When the Mössbauer hyperfine parameters of 193Ir in Ba2Ga3Ir (space group P63/mmc) is calculated with r²SCAN, the nuclear quadrupole splitting of Ir is -2.34 mm/s, the Vzz at the Ir nucleus is -15.2 ×10²¹ V/m² and the ηQ(Ir) is 0.00. When the Mössbauer hyperfine parameters of 197Au in AuCa3In3Si2 (space group P-62m) is calculated with r²SCAN, the nuclear quadrupole splitting of Au is 0.11 mm/s, the Vzz at the Au nucleus is 1.01 ×10²¹ V/m² and the ηQ(Au) is 0.00. When the Mössbauer hyperfine parameters of 193Ir in Ge13Ir4Yb3 (space group Pm-3n) is calculated with r²SCAN, the nuclear quadrupole splitting of Ir is 1.01 mm/s, the Vzz at the Ir nucleus is 6.56 ×10²¹ V/m² and the ηQ(Ir) is 0.00. We ran r²SCAN on the 197Au Mössbauer spectrum of MgRhAuZn (space group Pmmm) and found that its nuclear quadrupole splitting of Au is 3.23 mm/s, its Vzz at the Au nucleus is 30.4 ×10²¹ V/m² and its ηQ(Au) is 0.10. We ran r²SCAN+rVV10 on the Mössbauer hyperfine parameters of 193Ir in AlCl6Ir (space group C2) and found that its nuclear quadrupole splitting of Ir is 0.06 mm/s, its Vzz at the Ir nucleus is 0.34 ×10²¹ V/m² and its ηQ(Ir) is 0.80. We ran r²SCAN on the Mössbauer hyperfine parameters of 193Ir in Al3Au2Hf2IrZr (space group Amm2) and found that its nuclear quadrupole splitting of Ir is -2.08 mm/s, its Vzz at the Ir nucleus is -13.5 ×10²¹ V/m² and its ηQ(Ir) is 0.06. We ran r²SCAN on the Mössbauer hyperfine parameters of 197Au in Ag5AuSe4 (space group C2/m) and found that its nuclear quadrupole splitting of Au is 1.82 mm/s, its Vzz at the Au nucleus is 16.0 ×10²¹ V/m² and its ηQ(Au) is 0.65. We ran r²SCAN on the Mössbauer hyperfine parameters of 197Au in AuMg4Sn2 (space group Cmmm) and found that its nuclear quadrupole splitting of Au is -1.95 mm/s, its Vzz at the Au nucleus is -17.4 ×10²¹ V/m² and its ηQ(Au) is 0.58. We ran r²SCAN on the Mössbauer hyperfine parameters of 197Au in Ag4AuZn (space group Amm2) and found that its nuclear quadrupole splitting of Au is -0.66 mm/s, its Vzz at the Au nucleus is -6.20 ×10²¹ V/m² and its ηQ(Au) is 0.05. When the Mössbauer hyperfine parameters of 197Au in Au2CoLa7 (space group C2/c) is calculated with r²SCAN, the nuclear quadrupole splitting of Au is 1.81 mm/s, the Vzz at the Au nucleus is 16.7 ×10²¹ V/m² and the ηQ(Au) is 0.37. We ran r²SCAN on the 193Ir Mössbauer spectrum of CaIr (space group P63/mmc) and found that its nuclear quadrupole splitting of Ir is 3.21 mm/s, its Vzz at the Ir nucleus is 20.8 ×10²¹ V/m² and its ηQ(Ir) is 0.00. When the Mössbauer hyperfine parameters of 193Ir in Ge4Ir2La3 (space group C2/m) is calculated with r²SCAN, the nuclear quadrupole splitting of Ir is 5.26 mm/s, the Vzz at the Ir nucleus is 33.8 ×10²¹ V/m² and the ηQ(Ir) is 0.23. We ran r²SCAN on the 197Au Mössbauer spectrum of HfAu2Zn (space group P4/mmm) and found that its nuclear quadrupole splitting of Au is -0.90 mm/s, its Vzz at the Au nucleus is -8.45 ×10²¹ V/m² and its ηQ(Au) is 0.00. When the 197Au Mössbauer spectrum of MgAu4Al3 (space group I4/mmm) is calculated with r²SCAN, the nuclear quadrupole splitting of Au is -0.27 mm/s, the Vzz at the Au nucleus is -2.24 ×10²¹ V/m² and the ηQ(Au) is 0.91. We ran r²SCAN on the Mössbauer hyperfine parameters of 197Au in AuBaZn (space group Immm) and found that its nuclear quadrupole splitting of Au is 2.80 mm/s, its Vzz at the Au nucleus is 25.9 ×10²¹ V/m² and its ηQ(Au) is 0.34. When the Mössbauer hyperfine parameters of 193Ir in IrLa5Ru2 (space group I4/mcm) is calculated with r²SCAN, the nuclear quadrupole splitting of Ir is -1.76 mm/s, the Vzz at the Ir nucleus is -11.4 ×10²¹ V/m² and the ηQ(Ir) is 0.00. We ran r²SCAN+rVV10 on the Mössbauer hyperfine parameters of 197Au in Au2CaF12 (space group P-4m2) and found that its nuclear quadrupole splitting of Au is -1.39 mm/s, its Vzz at the Au nucleus is -13.1 ×10²¹ V/m² and its ηQ(Au) is 0.06. We ran r²SCAN on the 193Ir Mössbauer spectrum of Ir2Te3 (space group Pbcn) and found that its nuclear quadrupole splitting of Ir is 0.47 mm/s, its Vzz at the Ir nucleus is 2.84 ×10²¹ V/m² and its ηQ(Ir) is 0.71. We ran r²SCAN on the Mössbauer hyperfine parameters of 197Au in Au2Ca6S (space group P21/c) and found that its nuclear quadrupole splitting of Au is 1.34 mm/s, its Vzz at the Au nucleus is 11.2 ×10²¹ V/m² and its ηQ(Au) is 0.91. When the Mössbauer hyperfine parameters of 197Au in AgAl2Au2MgY3 (space group Amm2) is calculated with r²SCAN, the nuclear quadrupole splitting of Au is 2.56 mm/s, the Vzz at the Au nucleus is 23.9 ×10²¹ V/m² and the ηQ(Au) is 0.27. We ran r²SCAN on the Mössbauer hyperfine parameters of 197Au in AuCuZn2 (space group I4/mmm) and found that its nuclear quadrupole splitting of Au is 0.24 mm/s, its Vzz at the Au nucleus is 2.28 ×10²¹ V/m² and its ηQ(Au) is 0.00. When the Mössbauer hyperfine parameters of 197Au in Au2Mg4Y (space group P42/mnm) is calculated with r²SCAN, the nuclear quadrupole splitting of Au is 0.66 mm/s, the Vzz at the Au nucleus is 5.85 ×10²¹ V/m² and the ηQ(Au) is 0.66. When the 193Ir Mössbauer spectrum of La6IrGe2 (space group P-62m) is calculated with r²SCAN, the nuclear quadrupole splitting of Ir is 1.44 mm/s, the Vzz at the Ir nucleus is 9.33 ×10²¹ V/m² and the ηQ(Ir) is 0.00. When the Mössbauer hyperfine parameters of 193Ir in IrPd2Sc4 (space group R-3m) is calculated with r²SCAN, the nuclear quadrupole splitting of Ir is 0.32 mm/s, the Vzz at the Ir nucleus is 2.10 ×10²¹ V/m² and the ηQ(Ir) is 0.00. When the Mössbauer hyperfine parameters of 197Au in AuBaSi3Y (space group Fmmm) is calculated with r²SCAN, the nuclear quadrupole splitting of Au is 3.29 mm/s, the Vzz at the Au nucleus is 29.7 ×10²¹ V/m² and the ηQ(Au) is 0.52. When the Mössbauer hyperfine parameters of 193Ir in IrNiPt2 (space group Cmmm) is calculated with r²SCAN, the nuclear quadrupole splitting of Ir is 0.44 mm/s, the Vzz at the Ir nucleus is 2.61 ×10²¹ V/m² and the ηQ(Ir) is 0.77. When the Mössbauer hyperfine parameters of 197Au in Al6AuLa (space group P4/mmm) is calculated with r²SCAN, the nuclear quadrupole splitting of Au is 1.23 mm/s, the Vzz at the Au nucleus is 11.6 ×10²¹ V/m² and the ηQ(Au) is 0.00. We ran r²SCAN+rVV10 on the Mössbauer hyperfine parameters of 197Au in AuPoRb (space group Pmma) and found that its nuclear quadrupole splitting of Au is -4.11 mm/s, its Vzz at the Au nucleus is -36.2 ×10²¹ V/m² and its ηQ(Au) is 0.66. When the Mössbauer hyperfine parameters of 193Ir in AlCaIr2Zr (space group I-4m2) is calculated with r²SCAN, the nuclear quadrupole splitting of Ir is -3.37 mm/s, the Vzz at the Ir nucleus is -20.0 ×10²¹ V/m² and the ηQ(Ir) is 0.77. We ran r²SCAN on the Mössbauer hyperfine parameters of 197Au in AuSiSr (space group P213) and found that its nuclear quadrupole splitting of Au is 3.79 mm/s, its Vzz at the Au nucleus is 35.8 ×10²¹ V/m² and its ηQ(Au) is 0.00. We ran r²SCAN+rVV10 on the Mössbauer hyperfine parameters of 197Au in Au2NSr8 (space group C2/m) and found that its nuclear quadrupole splitting of Au is 1.67 mm/s, its Vzz at the Au nucleus is 15.5 ×10²¹ V/m² and its ηQ(Au) is 0.26. We ran r²SCAN on the Mössbauer hyperfine parameters of 197Au in AuCd2La (space group Cmcm) and found that its nuclear quadrupole splitting of Au is 2.85 mm/s, its Vzz at the Au nucleus is 26.8 ×10²¹ V/m² and its ηQ(Au) is 0.06.